First-principles data

| Crystal | Space group | System | Theory | Remark | Result | observed |
|---|---|---|---|---|---|---|
| (010) La2OS2 surface | #62 | 8.1 Å slab | DFT-PBEsol | - | mean distance to the nearest neighbour 2.488 Å; distance between the film's outermost nuclei 6.450 Å; shortest distance between two atoms 2.175 Å | - |
| Bi | - | (0001) film, about 8 Å thick, with Sn for the outermost Bi | PBE+SOC | - | density of states within about 0.2 eV of the Fermi level 0.775 states/eV per atom | - |
| Zn2Ti3O8 | R-3m | (0001) surface, 9.4 Å film | DFT (LDA) | - | ionization energy 7.12 eV | - |
| (0001) hcp cadmium metal surface | #194 | 13.2 Å slab | DFT-PBE | - | work function 3.78 eV | Cd (hcp (A3), P63/mmc): work function = 3.92 eV (thermionic) |
| Sn5Si | #164 | Si(Sn) (q = 0) defect (site 2 of 5), supercell size: 36 atoms, chemical potential limit: Sn-rich | PET-OMat-S (machine-learned potential) | - | formation energy -0.21 eV | - |
| Pt3Cs2S4 | #69 | - | DFT-PBEsol | - | shear modulus (Hill average) 9.72 GPa; Young's modulus (Hill average) 25.78 GPa; Poisson's ratio (Hill average) 0.326; longitudinal speed of sound in a polycrystal 2.347 km/s; transverse speed of sound in a polycrystal 1.192 km/s; elastic Debye temperature 133.6 K | - |
| iridium monosilicide (IrSi) | #198 | Ni(Ir) defect, 1 in every 16 substituted | DFT-PBEsol | doubtful | substitution energy 0.11 eV | - |
| vacancy-ordered double perovskite Rb2TeBr6 | Fm-3m | neutral Br vacancy, 36-atom cell, from the pure elements | SevenNet-l3i5 (machine-learned potential) | - | formation energy 0.88 eV | - |
| Li2NiW2O8 | P-1 | neutral W vacancy, 26-atom cell, from the pure elements | revPBE | doubtful: it includes the strain energy of another functional's geometry | formation energy 13.30 eV | - |
| Ta2NbCN2 | Amm2 | (010) surface, 18.5 Å film | DFT-PBE | - | work function 4.46 eV | - |
| (110) antifluorite lithia surface | - | 11.5 Å slab | DFT-PBE | - | electron affinity 1.44 eV | - |
| In2GaSb3 | P3m1 | Sn substituting for In (site 2 of 2), 1 in 8 | AM05 | doubtful | density of states within about 0.4 eV of the Fermi level 0.127 states/eV per atom | - |
| GaAlAsSb | Pm | - | DFT-PBE | - | mean distance from Ga to its 4 nearest neighbours 2.599 Å | - |
| ScGaN2 | P3m1 | - | DFT-PBEsol | - | mean electronic relative permittivity 6.500 | - |
| ordered W0.5Mo0.5O3 | #38 | freestanding sheet, 2L | DFT (r2SCAN) | doubtful | work function 8.03 eV | - |
| silver tetrathiophosphate (Ag3PS4) | #31 | (100) slab, 3.8 Å slab | DFT-PBEsol | - | electron affinity 3.49 eV | - |
| zirconium(IV) telluride (ZrTe2) | #164 | freestanding sheet, 3L | LDA+SOC | - | work function 5.08 eV | - |
| TiCrSb2 | P-3m1 | (11-20) surface, 4.0 Å film | DFT-PBE | doubtful: it includes the strain energy of another functional's geometry | surface energy 0.90 J/m2 | - |
| ordered Sn0.2Si0.8 | #8 | Al(Sn) defect (site 2 of 2), 1 in every 6 substituted | DFT-PBEsol | - | substitution energy 0.03 eV | - |
| Al2Hf5C3 | #166 | - | revPBE | - | density of states within about 0.4 eV of the Fermi level 0.286 states/eV per atom | - |
| (110) Ag2Mg surface | #12 | 11.9 Å slab | PET-OMat-S (machine-learned potential) | - | surface energy 0.84 J/m2 | - |
| NbTaY2O8 | #5 | Nb(i) (q = 0) defect, 24-atom supercell, referenced to the pure elements | DFT-PBE | - | formation energy 3.51 eV | - |
| cubic strontium titanium oxide | #221 | Ta(Ti) defect, 1 in every 7 substituted | DFT-PBEsol | - | substitution energy 0.65 eV | - |
| ilmenite-type lithium metaarsenate | - | Bi(As) defect, 1 in every 8 substituted | RPBE+D3 | doubtful: it includes the strain energy of another functional's geometry | substitution energy 2.17 eV | - |
| CoNiSi2 | Pmm2 | (110) surface, 6.6 Å film | DFT-PBE | - | net magnetic moment 0.01 μB/atom | - |
| (001) FeSi-type GaPt surface | - | 5.0 Å slab | DFT-PBEsol | - | theoretical band gap 0.00 eV | bulk GaPt (B20, P213): band gap = 0 eV (a metal, no gap) |
| rhombohedral chromium(III) bromide | - | freestanding sheet, 1-layer slab | DFT (LDA) | - | largest spin moment on one atom 2.775 μB | - |
| delafossite CuAlO2 | R-3m | Ge substituting for Al, under +0.8% of biaxial strain in the (0001) plane, 1 in 7 | BLYP | doubtful: it includes the strain energy of another functional's geometry | substitution energy 6.32 eV | - |
| CuLa3GeSe7 | #173 | - | r²SCANh | - | theoretical widest gap near the Fermi level 2.109 eV; theoretical gap between filled and empty levels 2.109 eV | band gap = 2.0 eV (hexagonal, approximate value) |
| (110) zinc blende ZnO surface | - | 4.9 Å slab | DFT-PBE | - | ionization energy 5.89 eV | ZnO (P63mc): ionisation energy = 7.82 eV (photothreshold) |
| NbSi3C4 | #156 | V(Si) (q = 0) defect (site 1 of 3), 32 atoms per supercell | DFT (r2SCAN) | - | mean outward shift of the defect site's first shell of neighbours 0.247 Å; largest shift of a host atom 0.301 Å | - |
| Mg4Na4Sb3P | #8 | - | AM05 | doubtful: it includes the strain energy of another functional's geometry | formation energy -0.31 eV/atom | - |